Simulation summary

| Crystal | Symmetry | Theory | Remark | Energy relative to the I-4 order [meV/atom] |
|---|---|---|---|---|
| In4PAsSb2 | Aem2 | rSCAN | doubtful: it includes the strain energy of another functional's geometry | 1.312 |
| AlGaIn2N4 | Aem2 | DFT (PBE) | - | 8.344 |